Computed values

[GGA-PBE] orthorhombic BaSrHf2O6 (Imm2, no. 44) (remark: doubtful): average nearest-neighbor distance ⟨dNN⟩ = 2.204 Å, unit cell dimension a = 5.881 Å, b-axis lattice constant = 8.283 Å, lattice constant c = 5.887 Å, mean bond length between the Hf site and its 6 nearest neighbours = 2.094 Å
[GGA-PBEsol] orthorhombic Fe2CoPd (Pmmm, no. 47), -1.5% (010) biaxial strain, out-of-plane dimension fixed: average nearest-neighbor distance ⟨dNN⟩ = 2.423 Å, smallest first-neighbour distance of cobalt = 2.426 Å, maximum first-shell bond length around cobalt = 2.890 Å
[GGA-PBE] tetragonal Ba2ZrPbO6 (P4/mmm, no. 123), using the Ba2TiPbO6 cell parameters: average nearest-neighbor distance ⟨dNN⟩ = 2.241 Å, mean bond length between the Zr site and its 6 nearest neighbours = 2.063 Å
[r2SCAN+D3(BJ)] trigonal Al4Se3S (P3m1, no. 156), using the Ga4Se3S cell parameters: average nearest-neighbor distance ⟨dNN⟩ = 2.410 Å, mean bond length between the Al site and its 4 nearest neighbours = 2.448 Å
[GGA-PBEsol] tetragonal RbScH4 (I-4m2, no. 119), using the RbAlH4 cell parameters: average nearest-neighbor distance ⟨dNN⟩ = 2.031 Å, mean bond length between the Sc site and its 4 nearest neighbours = 1.879 Å
[GGA-PBEsol] monoclinic CuCrHfSe4 (P2/m, no. 10), +2% axial strain along [001] at fixed cross-section: average nearest-neighbor distance ⟨dNN⟩ = 2.545 Å, smallest first-neighbour distance of copper = 2.495 Å, maximum first-shell bond length around copper = 2.658 Å
[GGA-PBEsol] tetragonal Li2PbWO6 (P4/m, no. 83), using the Li2GeWO6 cell parameters: average nearest-neighbor distance ⟨dNN⟩ = 1.931 Å, mean bond length between the Pb site and its 6 nearest neighbours = 2.012 Å
[GGA-PBEsol] rhombohedral La4Zr3O12 (R-3, no. 148), +4.5% shear, axes [11-20] and [0001]: average nearest-neighbor distance ⟨dNN⟩ = 2.132 Å, smallest first-neighbour distance of lanthanum = 2.366 Å, maximum first-shell bond length around lanthanum = 2.598 Å
[GGA-PBE] wurtzite AlSb, +1.5% shear, axes [11-20] and [0001]: average nearest-neighbor distance ⟨dNN⟩ = 2.692 Å, smallest first-neighbour distance of aluminum = 2.692 Å, maximum first-shell bond length around aluminum = 2.706 Å
[GGA-PBEsol] rhombohedral SrZrPd2Bi2 (R3m, no. 160), using the SrZrPd2Sb2 cell parameters: average nearest-neighbor distance ⟨dNN⟩ = 2.747 Å, average distance from the Bi site to its first coordination shell = 2.774 Å
[PBE+D3(BJ)] V2SSe3 (P3m1), on the lattice of W2SSe3: average nearest-neighbor distance ⟨dNN⟩ = 2.438 Å, mean bond length between the V site and its 6 nearest neighbours = 2.451 Å
[GGA-PBEsol] orthorhombic RbCeOSe (Pmm2, no. 25), +3.6% (001) biaxial strain, out-of-plane dimension fixed: average nearest-neighbor distance ⟨dNN⟩ = 2.605 Å, smallest first-neighbour distance of oxygen = 2.203 Å, maximum first-shell bond length around oxygen = 2.203 Å